B3LYP-D4/C-PCM with no outer waters predicts that the [AuCl2]⁻ anion in water (linear coordination, spin singlet) has a bond distance between Au and Cl of 2.321 angstrom.

B3LYP-D4/C-PCM with no outer waters gives aqueous [AuCl(OH)]⁻ (linear, singlet) a bond distance between Au and Cl of 2.313 angstrom and a gold–hydroxide bond length of 2.036 angstrom.

B3LYP-D4/C-PCM with no outer waters predicts that the aqueous [AuCl(H2O)] complex (linear coordination, spin singlet) has a bond distance between Au and Cl of 2.280 angstrom and an Au–O(water) bond distance of 2.119 angstrom.